Calculated properties

crystal & space group & theory & K0 [GPa] \\
\hline
WC-type TeZr & - & PET-MAD-S 1.6 (machine-learned potential) & 91 \\
GeSi3Sn2 & P3m1, #156 & GGA-PBEsol & 58 \\
BCNb2Sc2 & Cm, #8 & PET-OMAD-S (machine-learned potential) & 101 \\
AlInN3Sc & P2_1/m, #11 & MACE-MPA-0+D3(BJ) (machine-learned potential) & 223 \\
CdMg3Zn2Se6 & P3m1 & SevenNet-0 (machine-learned potential) & 47 \\
SSe2Te3Zn6 & P31m, #157 & WC & 66 \\
AsCoCuSb & P3m1, #156 & MACE-MPA-0 (machine-learned potential) & 102 \\
La2Pd4CdPb & P-3m1 & PET-MAD-S 1.6 (machine-learned potential) & 81 \\
PdS & P4_2/mmc, #131 & GGA-PBEsol & 116 \\
S4SnZr & P2/m, #10 & SevenNet-0+D3(BJ) (machine-learned potential) & 34 \\
AgInSeTe & Pmm2, #25 & r²SCAN & 46 \\
ordered Mg0.25Zn0.75GeO3 & C2, #5 & rigid-ion Morse (force field) & 43 \\
Ru2Pt2NiAl5 & P4mm & GGA-PBE & 186 \\
AlInO4Zn & Imma, #74 & MACE-MPA-0+D3(BJ) (machine-learned potential) & 169 \\
LaPb2Sn & P4/mmm, #123 & GGA-PBE & 50 \\
In4P3Sb & P-43m & GGA-PBEsol & 58 \\
rorisite (CaFCl) & P4/nmm & GGA-PBE & 46 \\
HfPtSi2 & Pmn2_1, #31 & PET-OMAD-S (machine-learned potential) & 175 \\
Ti2TaNbO8 & Immm & MACE-MPA-0 (machine-learned potential) & 196 \\
IrSi2Ti & P2_1/m, #11 & PET-MAD-S 1.6 (machine-learned potential) & 171 \\
BiSbSTe2 & R3m & PET-OMAD-S+D3(BJ) (machine-learned potential) & 49 \\
ordered Mg0.5Cd0.25Zn0.25O & P3m1, #156 & GGA-PBE & 110 \\
Hf2Mo3N6Nb & P-62m, #189 & PET-OMat-S (machine-learned potential) & 312 \\
N6Nb5Ta & P-6m2, #187 & PET-OMat-S (machine-learned potential) & 321 \\